[LDA (VWN)] ordered Sc0.5Ga0.5N (P3m1): hole eff. mass (directional harmonic avg.) = 2.508 m₀